HSE gives Y2O2(O2) in #12 an ε_∞ of 3.65, a refractive index of 1.91, a linear birefringence of 0.126, a reflectivity below the band gap of 0.098 and an electronic polarisability of 8.64 Å³ per formula unit.

r2SCAN+rVV10 gives CrAsSe4 in #12 (temperature: 600 K) a median velocity of phonons carrying heat along the best-conducting direction of 2.1 km s⁻¹ and a median lifetime of heat-carrying phonons along the direction of highest thermal conductivity of 5.4 ps.

r²SCAN gives ZnBeS2 in #31 a refractive index n_a (E ∥ a) of 2.269, a refractive index for light polarized along the b axis of 2.304 and a refractive index for polarisation parallel to the c-axis of 2.279.

HSE06 with spin–orbit coupling predicts that holes in the valence band of Zr2TiPd4As4 in #6 has a S at carrier concentration 1e+18 cm⁻³ and T = 300 K of -2 μV/K, a S at carrier concentration 1e+19 cm⁻³ and T = 300 K of -2 μV/K, a S at carrier concentration 1e+20 cm⁻³ and T = 300 K of -1 μV/K and a S at carrier concentration 1e+21 cm⁻³ and T = 300 K of 19 μV/K.

r2SCAN+rVV10 predicts that Sb2F7 in P21/m has a specific isochoric heat capacity c_v at T = 298 K of 0.504 J g⁻¹ K⁻¹.

r²SCAN gives Mg2MnAl3S8 in #166 (temperature: 600 K) a 100 × F_cubic/F_harmonic at classical thermal displacements of 25, a percentage of the inverse lifetime of heat-carrying phonons due to four-phonon collisions of 9 and a Wigner coherence term as a percentage of total κ_L of 20.

HSE06 with spin–orbit coupling predicts that n-type carriers in ordered Ba0.5Sr0.5AgSeF in #99 has a maximum power factor per unit relaxation time (PF/τ) at 300 K of 2.3 ×10¹⁰ W/(m K² s), a maximum power factor per unit relaxation time (PF/τ) at 600 K of 6.0 ×10¹⁰ W/(m K² s) and a maximum power factor per unit relaxation time (PF/τ) at 900 K of 10 ×10¹⁰ W/(m K² s).

r2SCAN+U gives NiZrTeO6 in #163 a single-axis rms displacement u_rms (Ni, 298 K) of 0.082 Å, a single-axis rms displacement u_rms (Zr, 298 K) of 0.089 Å, a single-axis rms displacement u_rms (Te, 298 K) of 0.061 Å and a single-axis rms displacement u_rms (O, 298 K) of 0.079 Å.